Calculated properties

When NaRhO2 (0001) [R-3m] on a SiC (111)B [F-43m] substrate is calculated with r2SCAN+rVV10, the work of separation is 1.93 J/m², the shortest distance across is 1.71 Å and the interface dipole is -3.83 eV.
When the N-terminated tungsten carbide-structured TaN (10−12)–Sn (100) interface is calculated with r2SCAN+rVV10, the work of separation is 1.23 J/m², the contact angle is 0 degrees and the spacing is 1.83 Å.
When SnSe2 (0001) [P-3m1] on a GeTe (11-20) [R3m] substrate is calculated with r2SCAN+rVV10, the work of separation is 0.31 J/m², the shortest distance across is 3.18 Å and the interface dipole is 0.77 eV.
We ran r2SCAN+rVV10 on Al3Sc(111) on ReB2(10−10) (rhenium diboride structure) (remark: this method failed its lab check) and found that its work of separation is 4.24 J/m², its work of adhesion (at most twice the metal's surface energy) is 3.00 J/m² and its contact angle is 0 degrees.
When NiSi2 (110) [Fm-3m] on an IrGe (001) [Pnma] substrate is calculated with r2SCAN+rVV10, the work of separation is 2.34 J/m², the shortest distance across is 2.27 Å and the contact potential is -0.10 eV.
When TiSi (110) [Pnma] on a TeO2 (100) [P41212] substrate is calculated with r2SCAN+rVV10 (remark: this method failed a lab check: work of separation), the work of separation is 3.26 J/m².
We ran r2SCAN+rVV10 on TaN (10-10) [P-62m] on a CaAl4O7 (100) [C2/c] substrate (remark: this method failed a lab check: work of separation) and found that its work of separation is 1.74 J/m².
When SrO2 (001) [I4/mmm] on a TeO2 (100) [P41212] substrate is calculated with r2SCAN+rVV10, the work of separation is 0.54 J/m², the shortest distance across is 2.42 Å and the interface dipole is 0.49 eV.
We ran r2SCAN+rVV10 on the VSi-terminated V3Si (001)–Ag (111) interface and found that its work of separation is 2.66 J/m², its work of adhesion (at most twice the metal's surface energy) is 2.48 J/m², its contact angle is 0 degrees and its spacing is 2.28 Å.
When P42/mnm MgF2(101) on P42/mnm FeF2(101) is calculated with r2SCAN+rVV10, the work of separation is 1.69 J/m², the shortest distance across is 1.98 Å and the interface dipole is -0.11 eV.
When CuInTe2 (110) [I-42d] on a ZnTe (110) [F-43m] substrate is calculated with r2SCAN+rVV10, the work of separation is 0.89 J/m², the shortest distance across is 2.55 Å and the interface dipole is 0.00 eV.
When W(110) on TaN(11−20) (ε-TaN structure) is calculated with r2SCAN+rVV10, the work of separation is 3.56 J/m², the work of adhesion (at most twice the metal's surface energy) is 3.56 J/m², the contact angle is 95 degrees and the spacing is 1.84 Å.
We ran r2SCAN+rVV10 on the ZrSiO4 (100)–Ir (111) interface (remark: this method failed a lab check: a work of adhesion's change between two substrates) and found that its work of separation is 1.09 J/m², its work of adhesion (at most twice the metal's surface energy) is 1.09 J/m² and its contact angle is 129 degrees.
We ran r2SCAN+rVV10 on Fm-3m ScAs(100) on I-42d AgInSe2(103) (remark: this method failed a lab check: work of separation) and found that its work of separation is 0.65 J/m².
When the LaAlO3 (11−20)–Ti (0001) interface is calculated with r2SCAN+rVV10 (remark: the interface didn't stay intact; this method failed its lab check), the work of separation is 2.48 J/m², the work of adhesion (at most twice the metal's surface energy) is 2.48 J/m² and the contact angle is 88 degrees.
We ran r2SCAN+rVV10 on the Y2O3 (110)–Ag (001) interface (remark: this method failed a lab check: a work of adhesion's change between two substrates) and found that its work of separation is 0.91 J/m², its work of adhesion (at most twice the metal's surface energy) is 0.91 J/m² and its contact angle is 107 degrees.
When Pm-3m TbMg(110) on Pm-3m LaAlO3(110) is calculated with r2SCAN+rVV10 (remark: this method failed a lab check: work of separation), the work of separation is 2.60 J/m².
When the C54-structured TiSi2 (010)–Al (111) interface is calculated with r2SCAN+rVV10, the work of separation is 2.32 J/m², the work of adhesion (at most twice the metal's surface energy) is 2.06 J/m², the contact angle is 0 degrees and the spacing is 1.60 Å.
We ran r2SCAN+rVV10 on NbSi2 (10-11) [P6222] on a ScSe (100) [Fm-3m] substrate and found that its work of separation is 1.56 J/m², its shortest distance across is 2.61 Å and its contact potential is 1.46 eV.
When Mo(110) on InTaO4(010) (wolframite structure) is calculated with r2SCAN+rVV10 (remark: this method failed a lab check: a work of adhesion's change between two substrates), the work of separation is 2.28 J/m², the work of adhesion (at most twice the metal's surface energy) is 2.28 J/m² and the contact angle is 109 degrees.
When the Y2SiO5 (001)–Pd (111) interface is calculated with r2SCAN+rVV10 (remark: this method failed a lab check: a work of adhesion's change between two substrates), the work of separation is 1.15 J/m², the work of adhesion (at most twice the metal's surface energy) is 1.15 J/m² and the contact angle is 113 degrees.
We ran r2SCAN+rVV10 on Fddd TiSi2(001) on P63/m Ba4Ta2O9(0001) (remark: this method failed a lab check: work of separation) and found that its work of separation is 0.24 J/m².
When Co2MnGa (110) [Fm-3m] on a BaTiO3 (110) [P4mm] substrate is calculated with r2SCAN+rVV10 (remark: this method failed a lab check: work of separation), the work of separation is 1.37 J/m².
We ran r2SCAN+rVV10 on Sb(0001) on B-ended ScB2(11−21) (aluminium diboride structure) and found that its work of separation is 1.17 J/m², its contact angle is 0 degrees and its spacing is 1.95 Å.